{"compound": "CO/Mo(321) adsorption system", "method": "RPBE//rev-vdW-DF2", "remark": "the same calculation in rev-vdW-DF2 missed its lab check on binding energies", "harmonic free energy of adsorption at 10 Pa (200 °C) [eV]": -0.44, "harmonic free energy of adsorption at 10 Pa (300 °C) [eV]": -0.20, "harmonic free energy of adsorption at 10 Pa (400 °C) [eV]": 0.03}
{"compound": "HCN on the silicon-terminated IrSi(011) surface, Miller index referred to axes b < a < c", "method": "r2SCAN+rVV10//rev-vdW-DF2", "remark": "the same calculation in rev-vdW-DF2 missed its lab check on binding energies", "harmonic free energy of adsorption at 10 Pa (200 °C) [eV]": -0.31, "harmonic free energy of adsorption at 10 Pa (300 °C) [eV]": -0.05, "harmonic free energy of adsorption at 10 Pa (400 °C) [eV]": 0.20}
{"compound": "Hdmap adsorbed on Al/Ni-terminated NiAl(110)", "system": "Hdmap: 1-dimethylamino-2-propanol", "method": "r2SCAN+rVV10//rev-vdW-DF2", "remark": "the same calculation in rev-vdW-DF2 missed its lab check on binding energies", "harmonic free energy of adsorption at 10 Pa (200 °C) [eV]": 0.13, "harmonic free energy of adsorption at 10 Pa (300 °C) [eV]": 0.40, "harmonic free energy of adsorption at 10 Pa (400 °C) [eV]": 0.67}
{"compound": "N2 adsorbate on a Sc/Si-terminated ScSi(010) slab (bulk axes c < a < b)", "method": "optB88-vdW//rev-vdW-DF2", "remark": "the same calculation in rev-vdW-DF2 missed its lab check on binding energies", "harmonic free energy of adsorption at 10 Pa (200 °C) [eV]": 0.32, "harmonic free energy of adsorption at 10 Pa (300 °C) [eV]": 0.55, "harmonic free energy of adsorption at 10 Pa (400 °C) [eV]": 0.78}
{"compound": "CH2CHCCH adsorbed on the (110) facet of tetragonal-phase MoSi2 terminated by molybdenum and silicon", "method": "r2SCAN+rVV10//rev-vdW-DF2", "remark": "the same calculation in rev-vdW-DF2 missed its lab check on binding energies", "harmonic free energy of adsorption at 10 Pa (200 °C) [eV]": -2.08, "harmonic free energy of adsorption at 10 Pa (300 °C) [eV]": -1.76, "harmonic free energy of adsorption at 10 Pa (400 °C) [eV]": -1.44}
{"compound": "CH3CCH/δ-Ni2Si(100) (Ni-terminated, axes b < a < c)", "method": "r2SCAN+rVV10//rev-vdW-DF2", "remark": "the same calculation in rev-vdW-DF2 missed its lab check on binding energies", "harmonic free energy of adsorption at 10 Pa (200 °C) [eV]": -0.95, "harmonic free energy of adsorption at 10 Pa (300 °C) [eV]": -0.69, "harmonic free energy of adsorption at 10 Pa (400 °C) [eV]": -0.43}
{"compound": "AlH2(N(CH3)2) surface species on W(110)", "method": "RPBE//rev-vdW-DF2", "remark": "the same calculation in rev-vdW-DF2 missed its lab check on binding energies", "harmonic free energy of adsorption at 10 Pa (200 °C) [eV]": -0.84, "harmonic free energy of adsorption at 10 Pa (300 °C) [eV]": -0.55, "harmonic free energy of adsorption at 10 Pa (400 °C) [eV]": -0.27}
{"compound": "CO on the silicon-terminated (021) surface of C49-phase TiSi2 (lattice parameters a < c < b)", "method": "optB88-vdW//rev-vdW-DF2", "remark": "the same calculation in rev-vdW-DF2 missed its lab check on binding energies", "harmonic free energy of adsorption at 10 Pa (200 °C) [eV]": 0.06, "harmonic free energy of adsorption at 10 Pa (300 °C) [eV]": 0.29, "harmonic free energy of adsorption at 10 Pa (400 °C) [eV]": 0.51}
{"compound": "AlH2I on Al-terminated Al3Ta(110)", "method": "rev-vdW-DF2", "remark": "this method missed its lab check on binding energies", "harmonic free energy of adsorption at 10 Pa (200 °C) [eV]": -0.91, "harmonic free energy of adsorption at 10 Pa (300 °C) [eV]": -0.64, "harmonic free energy of adsorption at 10 Pa (400 °C) [eV]": -0.37}
{"compound": "Hacac(ads) on Ru(0001)", "system": "Hacac: acetylacetone (enol)", "method": "optB88-vdW//rev-vdW-DF2", "remark": "the same calculation in rev-vdW-DF2 missed its lab check on binding energies", "harmonic free energy of adsorption at 10 Pa (200 °C) [eV]": -0.25, "harmonic free energy of adsorption at 10 Pa (300 °C) [eV]": 0.06, "harmonic free energy of adsorption at 10 Pa (400 °C) [eV]": 0.37}
{"compound": "PtF6 adsorbed on Si-terminated PtSi(011) (axes b < a < c)", "method": "rev-vdW-DF2", "remark": "this method missed its lab check on binding energies; some starts fell apart, so it may be short-lived", "harmonic free energy of adsorption at 10 Pa (200 °C) [eV]": -5.14, "harmonic free energy of adsorption at 10 Pa (300 °C) [eV]": -4.89, "harmonic free energy of adsorption at 10 Pa (400 °C) [eV]": -4.64}
{"compound": "RhCp(CO)2 adsorbed on Rh(211)", "method": "r2SCAN+rVV10//rev-vdW-DF2", "remark": "the same calculation in rev-vdW-DF2 missed its lab check on binding energies; a bond is so stretched that an adsorbate may be little more than its pieces; the slab's lower magnetic state isn't used", "harmonic free energy of adsorption at 10 Pa (200 °C) [eV]": -3.99, "harmonic free energy of adsorption at 10 Pa (300 °C) [eV]": -3.69, "harmonic free energy of adsorption at 10 Pa (400 °C) [eV]": -3.40}
{"compound": "SiF3CH3* on the Si-terminated RhSi(011) surface (MnP structure type, axes b < a < c)", "method": "optB88-vdW//rev-vdW-DF2", "remark": "the same calculation in rev-vdW-DF2 missed its lab check on binding energies", "harmonic free energy of adsorption at 10 Pa (200 °C) [eV]": 0.72, "harmonic free energy of adsorption at 10 Pa (300 °C) [eV]": 0.94, "harmonic free energy of adsorption at 10 Pa (400 °C) [eV]": 1.16}
{"compound": "AlHCl2 adsorbed on Al-terminated γ-TiAl(110)", "method": "optB88-vdW//rev-vdW-DF2", "remark": "the same calculation in rev-vdW-DF2 missed its lab check on binding energies", "harmonic free energy of adsorption at 10 Pa (200 °C) [eV]": -0.62, "harmonic free energy of adsorption at 10 Pa (300 °C) [eV]": -0.35, "harmonic free energy of adsorption at 10 Pa (400 °C) [eV]": -0.10}
{"compound": "SiCl3OCH(CH2N(CH3)2)(CH3) adsorbed on a nickel/silicon-terminated NiSi(111) slab", "method": "r2SCAN+rVV10//rev-vdW-DF2", "remark": "the same calculation in rev-vdW-DF2 missed its lab check on binding energies", "harmonic free energy of adsorption at 10 Pa (200 °C) [eV]": -0.17, "harmonic free energy of adsorption at 10 Pa (300 °C) [eV]": 0.14, "harmonic free energy of adsorption at 10 Pa (400 °C) [eV]": 0.44}
{"compound": "AlCl2I adsorbed on Al/Co-terminated CoAl(110)", "method": "rev-vdW-DF2", "remark": "this method missed its lab check on binding energies; a pose with a barely broken bond is lower; some starts fell apart, so it may be short-lived", "harmonic free energy of adsorption at 10 Pa (200 °C) [eV]": -1.15, "harmonic free energy of adsorption at 10 Pa (300 °C) [eV]": -0.89, "harmonic free energy of adsorption at 10 Pa (400 °C) [eV]": -0.64}
{"compound": "RuO2 on Al-terminated RuAl(100)", "method": "optB88-vdW//rev-vdW-DF2", "remark": "the same calculation in rev-vdW-DF2 missed its lab check on binding energies", "harmonic free energy of adsorption at 10 Pa (200 °C) [eV]": -5.07, "harmonic free energy of adsorption at 10 Pa (300 °C) [eV]": -4.80, "harmonic free energy of adsorption at 10 Pa (400 °C) [eV]": -4.53}
{"compound": "CH3C(CH2)CH3 adsorbate on the Al/Rh-terminated RhAl(110) facet", "method": "optB88-vdW//rev-vdW-DF2", "remark": "the same calculation in rev-vdW-DF2 missed its lab check on binding energies", "harmonic free energy of adsorption at 10 Pa (200 °C) [eV]": 0.41, "harmonic free energy of adsorption at 10 Pa (300 °C) [eV]": 0.68, "harmonic free energy of adsorption at 10 Pa (400 °C) [eV]": 0.94}
{"compound": "CH3I on Si-terminated NiSi2(111)", "method": "r2SCAN+rVV10//rev-vdW-DF2", "remark": "the same calculation in rev-vdW-DF2 missed its lab check on binding energies", "harmonic free energy of adsorption at 10 Pa (200 °C) [eV]": 0.69, "harmonic free energy of adsorption at 10 Pa (300 °C) [eV]": 0.90, "harmonic free energy of adsorption at 10 Pa (400 °C) [eV]": 1.11}
{"compound": "SiH3F adsorbed on Si-terminated NbSi2(10-12)", "method": "r2SCAN+rVV10//rev-vdW-DF2", "remark": "the same calculation in rev-vdW-DF2 missed its lab check on binding energies; some starts fell apart, so it may be short-lived", "harmonic free energy of adsorption at 10 Pa (200 °C) [eV]": 0.13, "harmonic free energy of adsorption at 10 Pa (300 °C) [eV]": 0.39, "harmonic free energy of adsorption at 10 Pa (400 °C) [eV]": 0.64}
{"compound": "adsorbed HfCl4 on the silicon-terminated (210) surface of HfSi (indexed with b < c < a)", "method": "r2SCAN+rVV10//rev-vdW-DF2", "remark": "the same calculation in rev-vdW-DF2 missed its lab check on binding energies", "harmonic free energy of adsorption at 10 Pa (200 °C) [eV]": -1.49, "harmonic free energy of adsorption at 10 Pa (300 °C) [eV]": -1.21, "harmonic free energy of adsorption at 10 Pa (400 °C) [eV]": -0.94}
{"compound": "SiI2 adsorbed on Si/Ti-terminated Ti5Si3(0001)", "method": "optB88-vdW//rev-vdW-DF2", "remark": "the same calculation in rev-vdW-DF2 missed its lab check on binding energies; the program warned about an electronic state; some starts fell apart, so it may be short-lived", "harmonic free energy of adsorption at 10 Pa (200 °C) [eV]": -2.50, "harmonic free energy of adsorption at 10 Pa (300 °C) [eV]": -2.23, "harmonic free energy of adsorption at 10 Pa (400 °C) [eV]": -1.96}
{"compound": "CoI2 adsorbate on the Co/Si-terminated CoSi(100) facet", "method": "optB88-vdW//rev-vdW-DF2", "remark": "the same calculation in rev-vdW-DF2 missed its lab check on binding energies", "harmonic free energy of adsorption at 10 Pa (200 °C) [eV]": -2.92, "harmonic free energy of adsorption at 10 Pa (300 °C) [eV]": -2.64, "harmonic free energy of adsorption at 10 Pa (400 °C) [eV]": -2.35}
{"compound": "SiH4 adsorbed on Si-terminated CoSi2(111)", "method": "rev-vdW-DF2", "remark": "this method missed its lab check on binding energies; an adsorbed state has a lower form, perhaps behind a barrier", "harmonic free energy of adsorption at 10 Pa (200 °C) [eV]": 0.72, "harmonic free energy of adsorption at 10 Pa (300 °C) [eV]": 0.90, "harmonic free energy of adsorption at 10 Pa (400 °C) [eV]": 1.07}